crystal, space group, case, theory, remark, result
perovskite GdVO3, -, "(001) surface plane, t_film = 7.9 Å", r2SCAN+SOC, not the ground state, N(E) within ~0.2 eV of E_F 0.279 states/eV per atom; largest atomic spin magnetic moment 6.755 Bohr magnetons; largest magnitude of the atomic orbital moment μ_L 0.034 Bohr magnetons
ordered In0.25Al0.75As0.75Sb0.25, P3m1, "(11-20) surface plane, t_film = 8.3 Å", HSE06, -, surface energy 0.54 J/m²
silver palladium indium antimonide AgPd5InSb, I4mm, -, PET-OMAD-S (machine-learned potential), -, formation energy from the elements -0.31 eV atom⁻¹
intermetallic Mn2Pd3AgAu5, Cm, -, WC, -, magnetization M 0.78 Bohr magnetons per atom